Simulation summary

monoclinic Sn3GeSe4 (Pm)
functional: r2SCAN+rVV10
lattice constant a: 4.575 Å
lattice constant b: 4.043 Å
lattice constant c: 11.39 Å
density: 5.870 g/cm³
mean distance to the nearest neighbour: 2.683 Å
β of the conventional cell: 90.17 °

trigonal MnCu2N2 (P-3m1)
functional: DFT (r2SCAN)
theoretical band gap: 0.00 eV

trigonal ZnCaO2 (P3m1)
functional: HSE06@PBE
theoretical smallest direct gap: 3.154 eV

tetragonal ZnCa4O5 (I4/mmm), [001] axis strained uniaxially by -0.8%
functional: DFT (PBE)
electron effective mass: 0.47 m_e

HfSiO4 (F-43m), +2% biaxial strain in the (111) plane, other dimensions held
functional: HSE06@PBE
theoretical band gap: 6.29 eV
experiment: unstrained HfSiO4 (amorphous): band gap 6.0 eV

rhombohedral Ga2In3N5 (R3m)
functional: DFT (PBE)
shear modulus (Hill average): 62.48 GPa
Young's modulus (Hill average): 162.4 GPa
elastic constant C11: 229.4 GPa
elastic constant C12: 89.09 GPa
elastic constant C13: 75.25 GPa
elastic constant C33: 279.8 GPa

CaCl2, sheet
functional: revPBE+D3(BJ)
ionization potential: 8.18 eV

CdCl2, free-standing 2D crystal
functional: PBE+D3
ionization potential: 8.12 eV